## amorphous multicomponent oxide with In, Ga and Zn cations in a mole ratio of 2:1:3, Zn atom (bonded to 4 O; 3.37 Å from the defect) at interstitial H (charge -1; as H on metal; nearest metals Ga at 1.6 Å, In at 2.1 Å, In at 2.9 Å, Zn at 3.4 Å and Ga at 3.7 Å)
DFT-r2SCAN results
remark: not checked against measurements; a learned potential made the glass; usually not the lowest form at this charge; includes a lasting rearrangement of the glass; without the cell's charged background, about 0.2 eV higher per unit of positive charge; with the core hole its sign may differ
initial-state chemical shift of the Zn 1s binding energy from its mean in the defect-free film: 0.27 eV
initial-state Zn 1s core-level binding energy shift relative to the same atom in the defect-free structure: 0.09 eV

## amorphous In-Zn oxide (In:Zn = 1:5), Zn atom (bonded to 5 O; 3.43 Å from the defect) at interstitial H (charge -1; as a hydroxyl; nearest metals Zn at 2.4 Å, Zn at 2.6 Å, Zn at 2.7 Å, Zn at 2.9 Å and Zn at 3.0 Å)
DFT-r2SCAN results
remark: not checked against measurements; a learned potential made the glass; it may ionize in a larger cell; metals trap two of the electrons, and in HSE06 such forms are almost never as stable as charge +1; without the cell's charged background, about 0.2 eV higher per unit of positive charge; with the core hole its sign may differ
initial-state chemical shift of the Zn 1s binding energy from its mean in the defect-free film: -0.43 eV
initial-state Zn 1s core-level binding energy shift relative to the same atom in the defect-free structure: 0.07 eV

## amorphous In-Zn mixed oxide with a molar In-to-Zn ratio of 1:2, Zn atom (bonded to 4 O; 2.49 Å from the defect) at an O vacancy holding two H (charge +2; as one H on metal and a hydroxyl; the missing O was bonded to 1 In and 3 Zn; nearest metals Zn at 1.7 Å, In at 1.9 Å, Zn at 2.2 Å, Zn at 2.7 Å and In at 3.3 Å)
DFT-r2SCAN results
remark: not checked against measurements; a learned potential made the glass; without the cell's charged background, about 0.2 eV higher per unit of positive charge; with the core hole its sign may differ
initial-state chemical shift of the Zn 1s binding energy from its mean in the defect-free film: 0.06 eV
initial-state Zn 1s core-level binding energy shift relative to the same atom in the defect-free structure: 0.41 eV

## amorphous In-Zn mixed oxide with a molar In-to-Zn ratio of 1:1, Zn atom (bonded to 3 O and 1 H; to 4 O without the defect; 1.71 Å from the defect) at an O vacancy holding one H (charge +1; as H on metal; the missing O was bonded to 1 In and 2 Zn; nearest metals Zn at 1.8 Å, Zn at 1.9 Å, In at 2.4 Å, In at 3.4 Å and Zn at 3.5 Å)
DFT-r2SCAN results
remark: not checked against measurements; a learned potential made the glass; without the cell's charged background, about 0.2 eV higher per unit of positive charge; with the core hole its sign may differ
initial-state chemical shift of the Zn 1s binding energy from its mean in the defect-free film: 0.55 eV
initial-state Zn 1s core-level binding energy shift relative to the same atom in the defect-free structure: 0.83 eV

## amorphous Ga-Zn oxide (Ga:Zn = 1:2), Zn atom (neighbours O at 1.85, 1.88 and 1.92 Å; nearest metal Ga at 3.01 Å), defect-free, quenched sample 5
DFT-r2SCAN results
remark: not checked against measurements; a learned potential made the glass
initial-state chemical shift of the Zn 1s binding energy from its mean in the defect-free film: 0.21 eV

## amorphous Ga-Zn mixed oxide with a molar Ga-to-Zn ratio of 1:1, Zn atom (bonded to 4 O; 3.87 Å from the defect) at an O vacancy holding one H (charge -1; as H on metal; the missing O was bonded to 1 Ga and 3 Zn; nearest metals Zn at 1.7 Å, Ga at 1.7 Å, Zn at 1.8 Å, Zn at 2.1 Å and Zn at 3.7 Å)
DFT-r2SCAN results
remark: not checked against measurements; a learned potential made the glass; it may ionize in a larger cell; metals trap two of the electrons; without the cell's charged background, about 0.2 eV higher per unit of positive charge; with the core hole its sign may differ
initial-state chemical shift of the Zn 1s binding energy from its mean in the defect-free film: -0.01 eV
initial-state Zn 1s core-level binding energy shift relative to the same atom in the defect-free structure: -0.02 eV

## amorphous In-Ga-Zn oxide (In:Ga:Zn = 1:1:2), Zn atom (with a share of the trapped electrons; neighbours O at 1.93, 1.95 and 1.98 Å; nearest metal Ga at 2.47 Å; 1.49 Å from the defect) at an O vacancy (charge 0; the missing O was bonded to 2 Ga and 1 Zn; nearest metals Zn at 1.5 Å, Ga at 1.8 Å, Ga at 2.1 Å, Zn at 3.1 Å and Zn at 3.3 Å)
DFT-r2SCAN results
remark: not checked against measurements; a learned potential made the glass; includes a lasting rearrangement of the glass; with the core hole its sign may differ
initial-state chemical shift of the Zn 1s binding energy from its mean in the defect-free film: 0.19 eV
initial-state Zn 1s core-level binding energy shift relative to the same atom in the defect-free structure: 0.63 eV

## amorphous multicomponent oxide with In, Ga and Zn cations in a mole ratio of 2:1:2, Zn atom (bonded to 4 O; 3.24 Å from the defect) at interstitial H (charge -1; as H on metal; nearest metals Zn at 1.7 Å, Ga at 2.0 Å, Zn at 2.0 Å, Ga at 3.1 Å and Zn at 3.2 Å)
DFT-r2SCAN results
remark: not checked against measurements; a learned potential made the glass; usually not the lowest form at this charge; without the cell's charged background, about 0.2 eV higher per unit of positive charge; with the core hole its sign may differ
initial-state chemical shift of the Zn 1s binding energy from its mean in the defect-free film: 0.29 eV
initial-state Zn 1s core-level binding energy shift relative to the same atom in the defect-free structure: 0.16 eV

## amorphous multicomponent oxide with In, Ga and Zn cations in a mole ratio of 1:3:6, Zn atom (bonded to 4 O; 3.20 Å from the defect) at an O vacancy with one H 2.3 Å away (charge -1; as H on metal; the missing O was bonded to 1 Ga and 3 Zn; the metals nearest to the vacant site are Ga at 1.5 Å, Zn at 1.7 Å, Zn at 1.7 Å, Zn at 2.6 Å and In at 3.4 Å)
DFT-r2SCAN results
remark: not checked against measurements; a learned potential made the glass; metals trap two of the electrons, and in HSE06 such forms are almost never as stable as charge +1; without the cell's charged background, about 0.2 eV higher per unit of positive charge; with the core hole its sign may differ
initial-state chemical shift of the Zn 1s binding energy from its mean in the defect-free film: -0.29 eV
initial-state Zn 1s core-level binding energy shift relative to the same atom in the defect-free structure: -0.06 eV

## amorphous Ga-Zn oxide (Ga:Zn = 1:5), Zn atom (bonded to 4 O; 2.64 Å from the defect) at interstitial H (charge +1; as a hydroxyl; nearest metals Zn at 2.6 Å, Zn at 2.6 Å, Zn at 2.7 Å, Zn at 3.1 Å and Ga at 3.4 Å)
DFT-r2SCAN results
remark: not checked against measurements; a learned potential made the glass; includes a lasting rearrangement of the glass; without the cell's charged background, about 0.2 eV higher per unit of positive charge; with the core hole its sign may differ
initial-state chemical shift of the Zn 1s binding energy from its mean in the defect-free film: 0.07 eV
initial-state Zn 1s core-level binding energy shift relative to the same atom in the defect-free structure: 0.07 eV

## amorphous In-Zn mixed oxide with a molar In-to-Zn ratio of 1:3, Zn atom (bonded to 4 O; 2.95 Å from the defect) at interstitial H (charge -1; as a hydroxyl; nearest metals Zn at 2.5 Å, In at 2.5 Å, Zn at 2.6 Å, In at 2.7 Å and Zn at 2.7 Å)
DFT-r2SCAN results
remark: not checked against measurements; a learned potential made the glass; it may ionize in a larger cell; metals trap two of the electrons, and in HSE06 such forms are almost never as stable as charge +1; without the cell's charged background, about 0.2 eV higher per unit of positive charge; with the core hole its sign may differ
initial-state chemical shift of the Zn 1s binding energy from its mean in the defect-free film: 0.06 eV
initial-state Zn 1s core-level binding energy shift relative to the same atom in the defect-free structure: 0.18 eV

## amorphous multicomponent oxide with In, Ga and Zn cations in a mole ratio of 5:1:3, Zn atom (bonded to 4 O; 2.71 Å from the defect) at an O vacancy with one H 3.0 Å away (charge -1; as H on metal; the missing O was bonded to 1 Ga and 2 Zn; the metals nearest to the vacant site are Ga at 1.6 Å, Zn at 1.7 Å, Zn at 2.0 Å, Zn at 3.0 Å and Zn at 3.2 Å)
DFT-r2SCAN results
remark: not checked against measurements; a learned potential made the glass; it may ionize in a larger cell; metals trap two of the electrons, and in HSE06 such forms are almost never as stable as charge +1; without the cell's charged background, about 0.2 eV higher per unit of positive charge; with the core hole its sign may differ
initial-state chemical shift of the Zn 1s binding energy from its mean in the defect-free film: -0.16 eV
initial-state Zn 1s core-level binding energy shift relative to the same atom in the defect-free structure: -0.14 eV

## amorphous In-Zn oxide (In:Zn = 2:1), Zn atom (bonded to 4 O; to 5 O without the defect; 2.35 Å from the defect) at an O vacancy (charge +2; the missing O was bonded to 4 In and 1 Zn; nearest metals In at 2.3 Å, In at 2.3 Å, Zn at 2.4 Å, In at 2.4 Å and In at 2.5 Å)
DFT-r2SCAN results
remark: not checked against measurements; a learned potential made the glass; without the cell's charged background, about 0.2 eV higher per unit of positive charge; with the core hole its sign may differ
initial-state chemical shift of the Zn 1s binding energy from its mean in the defect-free film: 0.57 eV
initial-state Zn 1s core-level binding energy shift relative to the same atom in the defect-free structure: 0.48 eV

## a-InGaZnO₄ (low density, 4.75 g/cc), Zn atom (bonded to 4 O; 2.12 Å from the defect) at an O vacancy (charge +2; the missing O was bonded to 2 Ga and 2 Zn; nearest metals Ga at 1.7 Å, Zn at 2.1 Å, Ga at 2.5 Å, Zn at 2.7 Å and Ga at 3.1 Å)
DFT-r2SCAN results
remark: not checked against measurements; a learned potential made the glass; includes a lasting rearrangement of the glass; without the cell's charged background, about 0.2 eV higher per unit of positive charge; with the core hole its sign may differ
initial-state chemical shift of the Zn 1s binding energy from its mean in the defect-free film: -0.20 eV
initial-state Zn 1s core-level binding energy shift relative to the same atom in the defect-free structure: -0.27 eV

## amorphous Ga-Zn mixed oxide with a molar Ga-to-Zn ratio of 2:1, Zn atom (bonded to 3 O; 2.93 Å from the defect) at interstitial H (charge +1; as a hydroxyl; nearest metals Ga at 2.3 Å, Ga at 2.5 Å, Ga at 2.5 Å, Ga at 2.7 Å and Zn at 2.8 Å)
DFT-r2SCAN results
remark: not checked against measurements; a learned potential made the glass; includes a lasting rearrangement of the glass; without the cell's charged background, about 0.2 eV higher per unit of positive charge; with the core hole its sign may differ
initial-state chemical shift of the Zn 1s binding energy from its mean in the defect-free film: 0.51 eV
initial-state Zn 1s core-level binding energy shift relative to the same atom in the defect-free structure: -0.03 eV

## amorphous In-Zn mixed oxide with a molar In-to-Zn ratio of 5:1, Zn atom (bonded to 4 O; 3.71 Å from the defect) at interstitial H (charge -1; as a hydroxyl; nearest metals In at 2.6 Å, In at 2.7 Å, In at 2.7 Å, In at 3.0 Å and In at 3.1 Å)
DFT-r2SCAN results
remark: not checked against measurements; a learned potential made the glass; it may ionize in a larger cell; metals trap two of the electrons, and in HSE06 such forms are almost never as stable as charge +1; includes a lasting rearrangement of the glass; without the cell's charged background, about 0.2 eV higher per unit of positive charge; with the core hole its sign may differ
initial-state chemical shift of the Zn 1s binding energy from its mean in the defect-free film: 0.07 eV
initial-state Zn 1s core-level binding energy shift relative to the same atom in the defect-free structure: -0.09 eV

## amorphous In-Ga-Zn oxide (In:Ga:Zn = 5:1:6), Zn atom (bonded to 4 O; 3.32 Å from the defect) at an O vacancy (charge 0; the missing O was bonded to 2 In and 2 Zn; nearest metals In at 1.6 Å, In at 1.9 Å, Zn at 2.3 Å, Zn at 2.7 Å and Zn at 2.9 Å)
DFT-r2SCAN results
remark: not checked against measurements; a learned potential made the glass; with the core hole its sign may differ
initial-state chemical shift of the Zn 1s binding energy from its mean in the defect-free film: -0.20 eV
initial-state Zn 1s core-level binding energy shift relative to the same atom in the defect-free structure: -0.17 eV

## amorphous In-Ga-Zn oxide (In:Ga:Zn = 3:1:1), Zn atom (bonded to 4 O; 3.69 Å from the defect) at an O vacancy holding one H (charge -1; as H on metal; the missing O was bonded to 2 In and 2 Zn; nearest metals Zn at 1.8 Å, Zn at 1.9 Å, In at 2.1 Å, In at 2.6 Å and Zn at 3.7 Å)
DFT-r2SCAN results
remark: not checked against measurements; a learned potential made the glass; it may ionize in a larger cell; metals trap two of the electrons, and in HSE06 such forms are almost never as stable as charge +1; without the cell's charged background, about 0.2 eV higher per unit of positive charge; with the core hole its sign may differ
initial-state chemical shift of the Zn 1s binding energy from its mean in the defect-free film: 0.16 eV
initial-state Zn 1s core-level binding energy shift relative to the same atom in the defect-free structure: 0.16 eV